formula; space group; system; functional; remark; result
diamond cubic Si; Fd-3m; single vacancy next to Li at an interstitial site (V(Si)–Li(i)), charge +1, spin 1, about Cs symmetry, nucleus: Si with 4 Si at 2.35 to 2.36 Å, 3.66 Å from the atom with the most spin, mean of 2 alike; DD-PBE0 on HSE06 geometries; -; integrated spin magnetization in the atom's Voronoi volume 0.034 electrons
monoclinic HfO2; P21/c; substitutional Ni impurity at the Hf site (NiHf), charge -2, spin 1, about C1 symmetry, nucleus: Hf with 7 O at 1.97 to 2.28 Å, 3.78 Å from the atom with the most spin; HSE06; -; "integrated spin magnetization in the atom's Voronoi volume 0.004 electrons; integrated d spin density inside the atomic PAW sphere 0.004 electrons"
4H-SiC; P63mc; interstitial C next to interstitial N, 4H polytype, charge 0, spin 1/2, about C1 symmetry, nucleus: Si with 4 C at 1.85 to 1.91 Å, 2.44 Å from the atom with the most spin, mean of 2 alike; PBEsol on HSE06 geometries; this charge is never the stable one; integrated spin magnetization in the atom's Voronoi volume 0.033 electrons
beta-Si3N4; -; substitutional Sb impurity at the N site (SbN), charge -1, spin 1/2, on the N site with 3 Si at a mean 1.74 Å, about Cs symmetry, nucleus: Si with 4 N at 1.68 to 1.75 Å, 3.1 Å from the atom with the most spin, mean of 2 alike; DD-PBE0 on HSE06 geometries; this charge is never the stable one; integrated spin magnetization in the atom's Voronoi volume 0.030 electrons